Calculated properties

r2SCAN+rVV10 predicts that orthorhombic Br3Cs2Li (Pmmm) has a mean atomic volume of 36.1 Å³/atom.